| Crystal | Space group | System | Method | Remark | Result |
|---|---|---|---|---|---|
| C2 Ta1 V2 | Immm | - | rVV10 | - | energy of formation -0.52 eV per atom |
| Ca1 H6 Rh1 | R-3m | - | r2SCAN | - | energy of formation -0.19 eV per atom |
| Co1 Ni2 Pd1 | P4/mmm | +2% biaxial strain in the (001) plane, other dimensions held | WC | - | net moment 0.86 μB per atom |
| Cd5 Mg2 Se2 Te5 | R3m | - | PBEsol | - | hole mass (harmonic mean over directions) 0.203 m_e |
| BaZrO3 | I4/mcm | - | AM05 | doubtful | hole mass (harmonic mean over directions) 5.345 m_e |
| Ag6 Mn1 Ti1 | P4/mmm | - | MACE-MPA-0 (machine-learned potential) | - | bulk modulus 85 GPa |
| Mo1 S3 | P6<sub>3</sub> | - | mTASK | - | calculated band gap 0.75 eV |
| Pd3V2S8 | P-3m1 | - | PET-OMat-S+D3(BJ) (machine-learned potential) | - | elastic constant C44 10.87 GPa; Poisson's ratio (Hill average) 0.342 |
| Y6ScGaN8 | P2/m | - | GW (G₀W₀@HSE06) | - | calculated smallest direct gap 1.283 eV; median energy of the optical transitions 5.913 eV |
| Ba1 Cu3 O4 | Cmmm | - | EV93 | - | density of states within about 0.2 eV of the Fermi level 0.188 states/eV per atom; spin polarisation near the Fermi level 31.62 %; largest spin moment on one atom 0.413 μB |
| Mo1 Nb1 Si1 | Pnma | at 15 GPa | r2SCAN | - | volume 14.6 Å³ per atom |
| Ir1 Ni3 Ti4 | R-3m | +1.6% biaxial strain in the (0001) plane, other dimensions held | HSE03 | - | density of states within about 0.2 eV of the Fermi level 0.939 states/eV per atom; energy relative to the unstrained cell 8.907 meV/atom; mean in-plane stress, positive in tension 6.203 GPa |
| As2 Ca1 Cu6 | P4/mmm | - | HSE06 | - | density of states within about 0.2 eV of the Fermi level 0.206 states/eV per atom |
| Nb2 Sc1 Si2 Y1 | Ima2 | - | HSE06 | - | volume 19.6 Å³ per atom |
| ordered Hg<sub>0.25</sub>Zn<sub>0.75</sub>S<sub>0.875</sub>Se<sub>0.125</sub> | P3m1 | - | r2SCAN | - | energy of formation -0.74 eV per atom |
| Co1 W5 | Cmmm | -2.25% uniaxial strain along [100] | BEEF-vdW | - | density of states within about 0.2 eV of the Fermi level 0.810 states/eV per atom; spin polarisation near the Fermi level -29.05 %; largest spin moment on one atom 1.286 μB |